DFT results

ReVSe4 in P-6m2, at 6 gigapascals by rev-vdW-DF2 => a-axis length 3.225 Å, cell length c 11.89 Å, volumetric mass density 8.579 g/cm³, average nearest-neighbor distance 2.483 Å, shortest V–neighbor distance in the first coordination shell 2.444 Å, first-shell V bond distance (max.) 2.444 Å
Ni3Si in Pm-3m by PBEsol => a-axis length 3.460 Å, volumetric mass density 8.182 g/cm³, average nearest-neighbor distance 2.447 Å [experiment: a = 3.505 Å (β1, L1_2, phase stable below 1040 C), density 7.9 g/cm³ (cubic)]
Sn8Cu5Au3 in P-3m1 by PBEsol => a-axis length 4.201 Å, cell length c 20.74 Å, volumetric mass density 9.736 g/cm³, average nearest-neighbor distance 2.638 Å
In2Sc4YN7 in R3m, under biaxial strain of -3% in the (11-20) plane by PBEsol => a-axis length 3.199 Å, cell length c 53.33 Å, volumetric mass density 6.141 g/cm³, average nearest-neighbor distance 2.206 Å, shortest Y–neighbor distance in the first coordination shell 2.291 Å, first-shell Y bond distance (max.) 2.343 Å